First-principles data

| formula | system | method | remark | core-level C 1s binding energy (from the vacuum level of the adsorbate-free surface, calibrated to one measured line) [eV] |
|---|---|---|---|---|
| amorphous SiO2 with 4.1 Si-CH3 per nm² | C atom (in a molecule with no bond to the surface; bonded to 2 H, N and C; one of 4 alike) of intact adsorbed Hf(NEtMe)4, coverage 0.69 per nm² | HSE06 ΔSCF on r²SCAN+rVV10 geometries | its lab check passed, but had no case like this; one small patch, and a learned potential made the glass | 290.12 |